First-principles data

PBE0-D3(BJ)//ωB97X-D3(BJ) predicts that the gas-phase dissociative electron attachment e⁻ + Mg(EtCp)(NH2) → Mg(EtCp) + NH2⁻ (remark: not checked against measurements) has an Eth (thermochemical, 0 K) of 2.85 eV. B2GP-PLYP-D3(BJ)//ωB97X-D3(BJ) gives the reaction Cr(C2H4)(CO)4(g) + e⁻ → Cr(C2H4)(CO)3⁺(g) + CO(g) + 2e⁻ (remark: not checked against measurements; a ground state's spin is unsure) an Eth (thermochemical, 0 K) of 9.35 eV. CCSD(T)//ωB97X-D3(BJ) gives the gas-phase dissociative ionization e⁻ + S(OH)(OtBu) → S(OtBu)⁺ (as loosely held pieces) + OH + 2 e⁻ (remark: not checked against measurements) an Eth (thermochemical, 0 K) of 11.10 eV. ωB97M-V//ωB97X-D3(BJ) gives the gas-phase dissociative ionization e⁻ + Sn(tBu)(NMe2) → Sn(tBu) + NMe2⁺ (rearranged) + 2 e⁻ (remark: not checked against measurements) an Eth (thermochemical, 0 K) of 8.38 eV. PBE0-D3(BJ)//ωB97X-D3(BJ) gives the gas-phase dissociative electron attachment e⁻ + NbF5(NCMe) → NbF5⁻ + MeCN (NCMe: acetonitrile) (remark: not checked against measurements) an Eth (thermochemical, 0 K) of -0.98 eV. r2SCAN-D4//ωB97X-D3(BJ) gives the gas-phase dissociative ionization e⁻ + MnCp(C2H4)(CO)2 → Mn(C2H4)(CO)2⁺ + Cp + 2 e⁻ (remark: not checked against measurements; the double hybrid and the other functionals disagree) an Eth (thermochemical, 0 K) of 10.72 eV. ωB97M-V//ωB97X-D3(BJ) gives the gas-phase ion-pair formation e⁻ + V(O)Et3 → VEt3⁺ (rearranged) + O⁻ + e⁻ (remark: not checked against measurements) an Eth (thermochemical, 0 K) of 11.10 eV. ωB97M-V//ωB97X-D3(BJ) gives the gas-phase dissociative electron attachment e⁻ + PdF(hfac) → Pd(hfac) + F⁻ (hfac: hexafluoroacetylacetonato) (remark: not checked against measurements) an Eth (thermochemical, 0 K) of -0.24 eV. ωB97M-V//ωB97X-D3(BJ) gives the gas-phase dissociative ionization e⁻ + Co(CO)2(NO)(PMe3) → Co(CO)(NO)(PMe3) + CO⁺ + 2 e⁻ (remark: not checked against measurements; spin-contaminated) an Eth (thermochemical, 0 K) of 15.47 eV. B2GP-PLYP-D3(BJ)//ωB97X-D3(BJ) predicts that the gas-phase dissociative ionization e⁻ + Mg(OiPr)2 → Mg(OiPr) + OiPr⁺ (rearranged) + 2 e⁻ (remark: not checked against measurements) has an Eth (thermochemical, 0 K) of 9.70 eV. B2GP-PLYP-D3(BJ)//ωB97X-D3(BJ) predicts that the reaction Mn(SiH3)(CO)5(g) + e⁻ → Mn(CO)5⁺(g) + SiH3(g) + 2e⁻ (remark: not checked against measurements; the double hybrid and the other functionals disagree) has an Eth (thermochemical, 0 K) of 11.13 eV. r2SCAN-D4//ωB97X-D3(BJ) predicts that the gas-phase dissociative ionization e⁻ + SbMe2(NEt2) → SbMe(NEt2)⁺ + CH3 + 2 e⁻ (remark: not checked against measurements) has an Eth (thermochemical, 0 K) of 8.40 eV. CCSD(T)//ωB97X-D3(BJ) gives dissociative electron attachment to gas-phase HfF4(OH2) yielding F⁻ and HfF3(OH2) (remark: not checked against measurements) an Eth (thermochemical, 0 K) of 3.66 eV. ωB97M-V//ωB97X-D3(BJ) predicts that the gas-phase dissociative ionization e⁻ + Ti(tBu)(OMe)3 → Ti(OMe)3⁺ + tBu + 2 e⁻ (remark: not checked against measurements) has an Eth (thermochemical, 0 K) of 8.74 eV. B2GP-PLYP-D3(BJ)//ωB97X-D3(BJ) gives the gas-phase ion-pair formation e⁻ + Ti(NHMe)(NMe2)3 → Ti(NMe2)3⁺ + NHMe⁻ + e⁻ (remark: not checked against measurements) an Eth (thermochemical, 0 K) of 8.73 eV. CCSD(T)//ωB97X-D3(BJ) predicts that dissociative electron attachment to gas-phase MoO2Cl2(OH2) yielding Cl⁻ and MoO2Cl(OH2) (remark: not checked against measurements; some of this molecule's thresholds have a large triples correction) has an Eth (thermochemical, 0 K) of 0.09 eV. PBE0-D3(BJ)//ωB97X-D3(BJ) predicts that the gas-phase ion-pair formation e⁻ + CoCp(CO)(NCMe) → CoCp(CO)⁻ + MeCN⁺ + e⁻ (NCMe: acetonitrile) (remark: not checked against measurements; the double hybrid and the other functionals disagree; a ground state's spin is unsure) has an Eth (thermochemical, 0 K) of 11.42 eV. CCSD(T)//ωB97X-D3(BJ) predicts that the gas-phase dissociative electron attachment e⁻ + GeEtCl3 → GeCl3⁻ + C2H5 (remark: not checked against measurements) has an Eth (thermochemical, 0 K) of -0.49 eV. PBE0-D3(BJ)//ωB97X-D3(BJ) predicts that the gas-phase ion-pair formation e⁻ + SiF2(SMe) → SiF2⁻ + SMe⁺ (rearranged) + e⁻ (remark: not checked against measurements) has an Eth (thermochemical, 0 K) of 9.35 eV. B2GP-PLYP-D3(BJ)//ωB97X-D3(BJ) predicts that the gas-phase dissociative electron attachment e⁻ + B(NH2)(NHtBu)2 → B(NHtBu)2 + NH2⁻ (remark: not checked against measurements) has an Eth (thermochemical, 0 K) of 4.45 eV. PBE0-D3(BJ)//ωB97X-D3(BJ) predicts that the gas-phase dipolar dissociation e⁻ + Cr(CO)5(PH3) → Cr(CO)5⁻ + PH3⁺ + e⁻ (remark: not checked against measurements) has an Eth (thermochemical, 0 K) of 9.09 eV. CCSD(T)//ωB97X-D3(BJ) gives the gas-phase ion-pair formation e⁻ + SrCp2 → SrCp⁺ + Cp⁻ + e⁻ (remark: not checked against measurements) an Eth (thermochemical, 0 K) of 6.97 eV. r2SCAN-D4//ωB97X-D3(BJ) predicts that the gas-phase dissociative electron attachment e⁻ + GeCpCl3 → GeCpCl2⁻ + Cl (remark: not checked against measurements) has an Eth (thermochemical, 0 K) of 0.47 eV. ωB97M-V//ωB97X-D3(BJ) gives the gas-phase dissociative electron attachment e⁻ + BMe2(OPh) → BMe(OPh)⁻ + CH3 (remark: not checked against measurements) an Eth (thermochemical, 0 K) of 4.05 eV.